DFT results

We ran r2SCAN on O3-NaO2Sc and found that its E_f is -3.11 eV atom⁻¹.
We ran r2SCAN on NaSbZn (#186) and found that its E_f is -0.41 eV atom⁻¹.
We ran r2SCAN on Rh3W (#194) and found that its E_f is -0.28 eV atom⁻¹.
We ran r2SCAN+rVV10 on AgBr6Cs2Y (#225) and found that its E_f is -1.82 eV atom⁻¹.